Simulation summary

gas-phase ligand-exchange reaction HfH₃Cl + BH₃ → HfH₄ + BH₂Cl | collision-limit rate theory on PW6B95-D3(BJ)//ωB97X-D3(BJ) (remark: not checked against measurements; no saddle was found, and the real rate may be far lower; the pair may be trapped as a complex) | log10 of an upper limit on the rate constant (cm³ molecule⁻¹ s⁻¹) at 100 °C in the high-pressure limit -26.9 | log10 of an upper limit on the rate constant (cm³ molecule⁻¹ s⁻¹) at 200 °C in the high-pressure limit -23.1 | log10 of an upper limit on the rate constant (cm³ molecule⁻¹ s⁻¹) at 300 °C in the high-pressure limit -20.7 | log10 of an upper limit on the rate constant (cm³ molecule⁻¹ s⁻¹) at 400 °C in the high-pressure limit -19.0